Task: estimate the PBEsol on HSE06 geometries result for the O$_{\mathrm{As}}$–N$_{\mathrm{As}}$ complex in GaAs (charge 0, spin 1/2, about Cs symmetry, nucleus: As with 4 Ga at 2.45 to 2.46 Å, 6.28 Å from the atom with the most spin, mean of 2 alike) (remark: this charge is never the stable one; rough, as it's sensitive to the k-mesh).
Answer: ⁷⁵As NQCC -8.12 MHz